HSE06 on r2SCAN geometries predicts that an O atom (neighbours Zn at 2.06 Å (which has 3 O), In at 2.13 Å (5 O), In at 2.15 Å (6 O), In at 2.19 Å (5 O); 3.25 Å from the defect) at interstitial H (charge -1; as H on metal; nearest metals Zn at 1.6 Å, Zn at 1.7 Å, In at 3.3 Å, Zn at 3.4 Å and Zn at 3.4 Å) in low-density amorphous InGaZnO4 (5.24 g/cm³) (remark: such values missed their lab check; a learned potential made the glass; usually not the lowest form at this charge) has a ¹⁷O quadrupole coupling C_Q (eQV_zz/h) of 3.21 MHz and an asymmetry parameter of the nuclear quadrupole interaction of 0.64.